Calculated properties

Formula & Symmetry & System & Functional & Remark & Result \\
\hline
Sb2 Se5 Sn2 & P-3m1 & neutral antimony vacancy, 36-atom simulation cell, with respect to the elemental phases & HSE06 & doubtful: it includes the strain energy of another functional's geometry & E_form 1.22 eV \\
Mo1 Zn4 Zr1 & F-43m & neutral zirconium-on-zinc antisite, 24-atom simulation cell, with respect to the elemental phases & PBEsol & - & E_form 1.33 eV \\
Hf1 O3 Ra1 & Pm-3m & neutral radium-on-hafnium antisite, 35-atom simulation cell, with respect to the elemental phases & r2SCAN & - & E_form 12.12 eV \\
Cr1 Nb2 Pt9 & P4/mmm & neutral chromium-on-platinum antisite (site 2 of 4), simulation box of 24 atoms & PBEsol+DMFT & - & maximum long-time d-shell magnetic moment in the paramagnetic phase 4.270 μ_B; highest instantaneous on-site magnetic moment of the d electrons 4.364 μ_B \\